First-principles data

brizziite (NaSbO3); PBEsol; CBM effective mass 0.39 m₀
BiSbSeTe2 (#160), 2D sheet, 1-layer; PBE+D3(BJ); CBM effective mass 0.10 m₀
HfSSe (#11), 2D sheet, number of layers: 3; optB88-vdW (remark: doubtful: the result may have an error that comes from the set-up or the analysis); CBM effective mass 0.42 m₀
SrCaSn2O6 (#225); PBE; CBM effective mass 0.19 m₀
CuI (#156); r²SCAN+D3(BJ); CBM effective mass 0.24 m₀; vs measured: CuI (F-43m): electron mass = 0.33 m_e (weighted average over directions)
Y3NbO7 (#63); PBE (remark: doubtful); CBM effective mass 1.02 m₀
Y2Sc3InN6 (#8); PBE; CBM effective mass 0.34 m₀
ordered Sc0.5Al0.5N (#8); PBEsol; CBM effective mass 1.12 m₀
AsPTe3 (C2/m), sheet, 3 layers; r²SCAN; CBM effective mass 0.09 m₀
InVC2 (#160); rSCAN; CBM effective mass 0.70 m₀
CdSnO3 (C2/m); LAK; CBM effective mass 0.23 m₀
Li3GaAlInO6 (#8); PBEsol; CBM effective mass 0.44 m₀